DFT results

Zr4I4BrCl3 in P1 by DFT-LDA -> average volume per atom 26 Å^3/atom
SrMg4Ge3 in P4/mmm by r2SCAN meta-GGA -> average volume per atom 23 Å^3/atom
ZrTiS4 in P2/m by HSE06+D3 -> average volume per atom 21 Å^3/atom
CsAlBiH in P3m1 by DFT (PBEsol) -> average volume per atom 29 Å^3/atom
CoCuP in P4/nmm by PET-OMat-S (machine-learned potential) -> average volume per atom 12 Å^3/atom
Ba4Au3 in C2/m by PET-OMat-S (machine-learned potential) -> average volume per atom 44 Å^3/atom
HfZrIr3W in R3m by DFT (PBEsol) -> average volume per atom 17 Å^3/atom
Ca2LuSbO6 in R-3 by MACE-MPA-0 (machine-learned potential) -> average volume per atom 13 Å^3/atom
SrSiS3 in Pm-3m by mBEEF -> average volume per atom 20 Å^3/atom
CdHg6SeS6 in Imm2 by Stillinger-Weber (force field) -> average volume per atom 25 Å^3/atom
In4GaP4As in Imm2 by DFT (PBEsol) -> average volume per atom 25 Å^3/atom
Ti6W3CoNi2 in Cmmm by r2SCAN meta-GGA (remark: doubtful: the cells may be in different spin or electronic states, so their differences needn't come from the stated change) -> average volume per atom 15 Å^3/atom
Fr2RbLuF6 in Fm-3m by PET-MAD-S 1.6 (machine-learned potential) -> average volume per atom 23 Å^3/atom
CrPd2Au6 in C2/m by r2SCAN meta-GGA (remark: not the ground state) -> average volume per atom 17 Å^3/atom
Pd3CuGa2 in Ibam by DFT (PBEsol) -> average volume per atom 14 Å^3/atom
PtNi4 in I4/m by DFT (PBEsol) -> average volume per atom 11 Å^3/atom